Calculated properties

formula; space group; case; method; strain averaged over the two transverse directions [%]
trigonal AgLi2LaP2; P-3m1; +1.5% uniaxial strain along [0001]; HSE06; -0.295
rhombohedral Mg2Cu3S4Te; R3m; +1.5% uniaxial strain along [0001]; r²SCAN; -0.422
bct Si; I4/mmm; +0.75% uniaxial strain along [001]; r²SCAN; -0.152
tetragonal SiGe9; I-4m2; +1.6% uniaxial strain along [110]; HSE06; -0.400
rhombohedral Pb3CdS2Se2; R3m; -3% uniaxial strain along [11-20]; HSE06; 2.224
tetragonal Zn3S2Te; I-4m2; -0.5% uniaxial strain along [001]; r²SCAN; 0.166
tetragonal Zr2Pt2GaSb; I-42d; +0.8% uniaxial strain along [110]; r²SCAN; -0.237
rhombohedral ZrSHCl; R3m; -1.2% uniaxial strain along [1-100]; r2SCAN+D3(BJ); 0.248
trigonal In3Al3NP5; P3m1; +1% uniaxial strain along [1-100]; r²SCAN; -0.270
tetragonal MgNaAgSnS4; I-4; +0.8% uniaxial strain along [001]; r²SCAN; -0.331
trigonal In2AlN3; P3m1; -1% uniaxial strain along [0001]; r²SCAN; 0.251
hexagonal SnGe; P-6m2; -0.75% uniaxial strain along [0001]; r²SCAN; 0.118